Relaxed structures from a DFT study of CHOH adsorbed on Rh(111) precovered with 3.0 PF3 per nm²

They can include metastable forms and reference structures, such as a clean host or a free molecule. Learned potentials proposed many of the starting structures, and made any amorphous part.

A slab (CF9H2OP3Rh64), relaxed in rev-vdW-DF2 with the first 32 atoms held:
80
Lattice="10.7803 0 0 -5.3901 9.336 0 0 0 22.5" pbc="T T F"
Rh 0 1.556 6
Rh 2.695 1.556 6
Rh 5.39 1.556 6
Rh 8.085 1.556 6
Rh -1.347 3.89 6
Rh 1.347 3.89 6
Rh 4.043 3.89 6
Rh 6.738 3.89 6
Rh -2.695 6.224 6
Rh 0 6.224 6
Rh 2.695 6.224 6
Rh 5.39 6.224 6
Rh -4.043 8.558 6
Rh -1.348 8.558 6
Rh 1.348 8.558 6
Rh 4.043 8.558 6
Rh 1.347 0.778 8.2
Rh 4.043 0.778 8.2
Rh 6.738 0.778 8.2
Rh 9.433 0.778 8.2
Rh 0 3.112 8.2
Rh 2.695 3.112 8.2
Rh 5.39 3.112 8.2
Rh 8.085 3.112 8.2
Rh -1.347 5.446 8.2
Rh 1.347 5.446 8.2
Rh 4.043 5.446 8.2
Rh 6.738 5.446 8.2
Rh -2.695 7.78 8.2
Rh 0 7.78 8.2
Rh 2.695 7.78 8.2
Rh 5.39 7.78 8.2
Rh 5.38 0.007 10.358
Rh 8.079 0.011 10.373
Rh 1.34 2.332 10.382
Rh 4.032 2.33 10.383
Rh 6.727 2.334 10.377
Rh 9.429 2.328 10.381
Rh -0.002 4.671 10.378
Rh 2.691 4.67 10.361
Rh 5.389 4.667 10.366
Rh 8.082 4.67 10.357
Rh -4.049 7.013 10.374
Rh -1.348 7.01 10.377
Rh 1.34 7.007 10.379
Rh 4.039 7.008 10.365
Rh -5.385 9.332 10.363
Rh -2.697 9.334 10.385
Rh -0.017 1.559 12.532
Rh 5.371 1.565 12.527
Rh -1.354 3.893 12.517
Rh 1.348 3.894 12.524
Rh 4.044 3.926 12.53
Rh 6.721 3.911 12.525
Rh -2.679 6.201 12.509
Rh 2.707 6.227 12.532
Rh -1.349 8.56 12.525
Rh 1.33 8.571 12.522
Rh 4.002 8.572 12.497
Rh 2.679 1.552 12.696
Rh 8.065 1.571 12.711
Rh 0.008 6.227 12.708
Rh 5.386 6.239 12.658
Rh -4.076 8.539 12.658
C 6.206 7.295 14.223
H -3.694 6.801 14.685
P 2.632 1.518 14.835
P 8.003 1.637 14.841
P 0.033 6.228 14.842
H 4.633 8.177 14.927
O 5.442 7.719 15.257
F 3.253 0.292 15.612
F 1.25 1.574 15.596
F 6.618 1.693 15.597
F 3.359 2.664 15.638
F 8.712 2.816 15.615
F 0.658 5.005 15.618
F -1.327 6.306 15.645
F 0.792 7.377 15.616
F 8.632 0.444 15.68

A slab (CF9H2OP3Rh64), relaxed in rev-vdW-DF2 with the first 32 atoms held:
80
Lattice="10.7803 0 0 -5.3901 9.336 0 0 0 22.5" pbc="T T F"
Rh 0 1.556 6
Rh 2.695 1.556 6
Rh 5.39 1.556 6
Rh 8.085 1.556 6
Rh -1.347 3.89 6
Rh 1.347 3.89 6
Rh 4.043 3.89 6
Rh 6.738 3.89 6
Rh -2.695 6.224 6
Rh 0 6.224 6
Rh 2.695 6.224 6
Rh 5.39 6.224 6
Rh -4.043 8.558 6
Rh -1.348 8.558 6
Rh 1.348 8.558 6
Rh 4.043 8.558 6
Rh 1.347 0.778 8.2
Rh 4.043 0.778 8.2
Rh 6.738 0.778 8.2
Rh 9.433 0.778 8.2
Rh 0 3.112 8.2
Rh 2.695 3.112 8.2
Rh 5.39 3.112 8.2
Rh 8.085 3.112 8.2
Rh -1.347 5.446 8.2
Rh 1.347 5.446 8.2
Rh 4.043 5.446 8.2
Rh 6.738 5.446 8.2
Rh -2.695 7.78 8.2
Rh 0 7.78 8.2
Rh 2.695 7.78 8.2
Rh 5.39 7.78 8.2
Rh 2.692 0.002 10.376
Rh 8.084 0.004 10.402
Rh 1.343 2.338 10.379
Rh 4.033 2.331 10.371
Rh 6.729 2.334 10.375
Rh 9.426 2.336 10.38
Rh 0 4.671 10.378
Rh 2.692 4.675 10.36
Rh 5.383 4.664 10.357
Rh 8.083 4.669 10.359
Rh -4.044 7.008 10.363
Rh -1.344 7.003 10.389
Rh 1.344 7.011 10.38
Rh 4.03 6.996 10.361
Rh 0.001 9.331 10.353
Rh 5.373 9.332 10.381
Rh -0.004 1.568 12.523
Rh 5.374 1.554 12.521
Rh -1.361 3.908 12.522
Rh 1.341 3.89 12.526
Rh 4.044 3.872 12.504
Rh 6.721 3.917 12.526
Rh -2.735 6.229 12.531
Rh -4.046 8.555 12.52
Rh -1.357 8.558 12.528
Rh 1.318 8.578 12.52
Rh 2.719 6.209 12.639
Rh 5.381 6.213 12.639
Rh 4.044 8.589 12.56
Rh 2.687 1.554 12.707
Rh 8.068 1.582 12.717
Rh 0.006 6.226 12.699
C 4.063 6.438 14.143
O 4.102 7.767 14.663
P 2.712 1.588 14.839
P 7.966 1.82 14.832
P 0.106 6.191 14.829
H 4.018 5.699 14.963
H 3.311 7.952 15.218
F 6.753 2.565 15.52
F 3.576 0.528 15.631
F 1.368 1.404 15.647
F 9.123 2.561 15.609
F 3.231 2.876 15.598
F 0.608 4.898 15.588
F 1.032 7.23 15.606
F -1.2 6.434 15.682
F 7.92 0.524 15.762

A slab (CF9H2OP3Rh64), relaxed in rev-vdW-DF2 with the first 32 atoms held:
80
Lattice="10.7803 0 0 -5.3901 9.336 0 0 0 22.5" pbc="T T F"
Rh 0 1.556 6
Rh 2.695 1.556 6
Rh 5.39 1.556 6
Rh 8.085 1.556 6
Rh -1.347 3.89 6
Rh 1.347 3.89 6
Rh 4.043 3.89 6
Rh 6.738 3.89 6
Rh -2.695 6.224 6
Rh 0 6.224 6
Rh 2.695 6.224 6
Rh 5.39 6.224 6
Rh -4.043 8.558 6
Rh -1.348 8.558 6
Rh 1.348 8.558 6
Rh 4.043 8.558 6
Rh 1.347 0.778 8.2
Rh 4.043 0.778 8.2
Rh 6.738 0.778 8.2
Rh 9.433 0.778 8.2
Rh 0 3.112 8.2
Rh 2.695 3.112 8.2
Rh 5.39 3.112 8.2
Rh 8.085 3.112 8.2
Rh -1.347 5.446 8.2
Rh 1.347 5.446 8.2
Rh 4.043 5.446 8.2
Rh 6.738 5.446 8.2
Rh -2.695 7.78 8.2
Rh 0 7.78 8.2
Rh 2.695 7.78 8.2
Rh 5.39 7.78 8.2
Rh 2.692 0.002 10.376
Rh 8.084 0.004 10.402
Rh 1.342 2.337 10.379
Rh 4.033 2.33 10.371
Rh 6.729 2.334 10.375
Rh 9.425 2.335 10.381
Rh 0 4.671 10.379
Rh 2.692 4.674 10.36
Rh 5.382 4.663 10.357
Rh 8.083 4.669 10.359
Rh -4.045 7.008 10.363
Rh -1.345 7.003 10.389
Rh 1.345 7.011 10.38
Rh 4.03 6.996 10.361
Rh 0.001 9.331 10.353
Rh 5.373 9.332 10.381
Rh -0.006 1.567 12.523
Rh 5.372 1.553 12.521
Rh -1.361 3.908 12.521
Rh 1.34 3.89 12.526
Rh 4.043 3.872 12.505
Rh 6.721 3.916 12.526
Rh -2.736 6.228 12.531
Rh -4.046 8.554 12.521
Rh -1.357 8.558 12.528
Rh 1.317 8.577 12.521
Rh 2.718 6.209 12.639
Rh 5.381 6.213 12.639
Rh 4.043 8.588 12.561
Rh 2.686 1.553 12.706
Rh 8.066 1.582 12.717
Rh 0.006 6.226 12.699
C 4.064 6.438 14.142
O 4.102 7.767 14.663
P 2.698 1.585 14.838
P 7.95 1.821 14.831
P 0.106 6.192 14.829
H 4.018 5.7 14.963
H 3.309 7.954 15.215
F 6.72 2.542 15.514
F 3.546 0.516 15.635
F 1.347 1.413 15.637
F 9.09 2.585 15.613
F 3.226 2.867 15.601
F 0.607 4.9 15.591
F 1.035 7.231 15.604
F -1.199 6.438 15.681
F 7.925 0.525 15.762

A slab (CF9H2OP3Rh64), relaxed in rev-vdW-DF2 with the first 32 atoms held:
80
Lattice="10.7803 0 0 -5.3901 9.336 0 0 0 22.5" pbc="T T F"
Rh 0 1.556 6
Rh 2.695 1.556 6
Rh 5.39 1.556 6
Rh 8.085 1.556 6
Rh -1.347 3.89 6
Rh 1.347 3.89 6
Rh 4.043 3.89 6
Rh 6.738 3.89 6
Rh -2.695 6.224 6
Rh 0 6.224 6
Rh 2.695 6.224 6
Rh 5.39 6.224 6
Rh -4.043 8.558 6
Rh -1.348 8.558 6
Rh 1.348 8.558 6
Rh 4.043 8.558 6
Rh 1.347 0.778 8.2
Rh 4.043 0.778 8.2
Rh 6.738 0.778 8.2
Rh 9.433 0.778 8.2
Rh 0 3.112 8.2
Rh 2.695 3.112 8.2
Rh 5.39 3.112 8.2
Rh 8.085 3.112 8.2
Rh -1.347 5.446 8.2
Rh 1.347 5.446 8.2
Rh 4.043 5.446 8.2
Rh 6.738 5.446 8.2
Rh -2.695 7.78 8.2
Rh 0 7.78 8.2
Rh 2.695 7.78 8.2
Rh 5.39 7.78 8.2
Rh 2.687 0.009 10.376
Rh 5.375 0.009 10.354
Rh 8.084 0.003 10.368
Rh -1.344 2.342 10.377
Rh 1.351 2.341 10.356
Rh 4.037 2.346 10.382
Rh 6.735 2.339 10.355
Rh -0.001 4.666 10.379
Rh 2.688 4.665 10.381
Rh 5.382 4.675 10.38
Rh 8.08 4.672 10.379
Rh -1.349 7.004 10.357
Rh 1.351 7.002 10.369
Rh 4.037 6.996 10.368
Rh 6.73 7.01 10.381
Rh 5.377 9.334 10.406
Rh 5.408 1.533 12.525
Rh 0.011 1.575 12.524
Rh 2.694 1.566 12.525
Rh 8.063 1.576 12.517
Rh 1.349 3.907 12.525
Rh 6.731 3.89 12.523
Rh -2.698 6.23 12.522
Rh -0.043 6.229 12.525
Rh 5.399 6.223 12.523
Rh -1.325 8.562 12.521
Rh 2.666 6.267 12.639
Rh 1.339 8.557 12.64
Rh 4.062 8.595 12.552
Rh -1.349 3.888 12.71
Rh 4.038 3.904 12.704
Rh -4.022 8.566 12.708
C 2.219 7.53 14.143
O 3.389 8.17 14.684
P 4.077 3.842 14.842
P -1.349 3.863 14.841
P -3.971 8.543 14.841
H 1.565 7.178 14.96
H 3.13 8.971 15.191
F 0.566 0.27 15.649
F 3.589 2.535 15.586
F 8.886 2.59 15.614
F 0.014 4.003 15.63
F 5.453 4.009 15.602
F -2.161 4.95 15.65
F 6.321 7.26 15.621
F -2.609 8.748 15.611
F 3.248 4.877 15.7

A slab (CF9H2OP3Rh64), relaxed in rev-vdW-DF2 with the first 32 atoms held:
80
Lattice="10.7803 0 0 -5.3901 9.336 0 0 0 22.5" pbc="T T F"
Rh 0 1.556 6
Rh 2.695 1.556 6
Rh 5.39 1.556 6
Rh 8.085 1.556 6
Rh -1.347 3.89 6
Rh 1.347 3.89 6
Rh 4.043 3.89 6
Rh 6.738 3.89 6
Rh -2.695 6.224 6
Rh 0 6.224 6
Rh 2.695 6.224 6
Rh 5.39 6.224 6
Rh -4.043 8.558 6
Rh -1.348 8.558 6
Rh 1.348 8.558 6
Rh 4.043 8.558 6
Rh 1.347 0.778 8.2
Rh 4.043 0.778 8.2
Rh 6.738 0.778 8.2
Rh 9.433 0.778 8.2
Rh 0 3.112 8.2
Rh 2.695 3.112 8.2
Rh 5.39 3.112 8.2
Rh 8.085 3.112 8.2
Rh -1.347 5.446 8.2
Rh 1.347 5.446 8.2
Rh 4.043 5.446 8.2
Rh 6.738 5.446 8.2
Rh -2.695 7.78 8.2
Rh 0 7.78 8.2
Rh 2.695 7.78 8.2
Rh 5.39 7.78 8.2
Rh 2.691 0.006 10.375
Rh 5.39 0.001 10.355
Rh 8.074 0.002 10.38
Rh 1.341 2.338 10.381
Rh 4.034 2.333 10.375
Rh 6.735 2.337 10.383
Rh 9.428 2.332 10.381
Rh -0.002 4.67 10.378
Rh 2.698 4.673 10.361
Rh 5.383 4.662 10.365
Rh 8.082 4.669 10.363
Rh -4.042 7.008 10.368
Rh -1.348 7.002 10.386
Rh 1.345 7.01 10.377
Rh 4.033 7.007 10.362
Rh 5.388 9.331 10.361
Rh -0.014 1.553 12.529
Rh 5.372 1.563 12.523
Rh -1.347 3.892 12.524
Rh 1.344 3.899 12.527
Rh 4.029 3.871 12.519
Rh -4.031 8.579 12.523
Rh -1.361 8.565 12.524
Rh 1.298 8.589 12.519
Rh 6.719 3.891 12.557
Rh -2.703 6.24 12.553
Rh 2.671 6.214 12.614
Rh 5.388 6.223 12.632
Rh 4.042 8.584 12.609
Rh 2.683 1.562 12.707
Rh 8.074 1.563 12.707
Rh -0.007 6.227 12.697
H 6.727 5.443 13.597
C 4.046 7.023 13.841
P 2.691 1.565 14.841
P 8.013 1.665 14.835
P 0.036 6.212 14.833
O 4.027 6.997 15.165
H 3.541 7.774 15.522
F 3.504 0.457 15.62
F 1.33 1.415 15.629
F 6.675 2.04 15.585
F 8.971 2.647 15.614
F 3.247 2.819 15.619
F 0.638 4.974 15.605
F -1.311 6.327 15.646
F 0.835 7.342 15.609
F 8.338 0.366 15.714
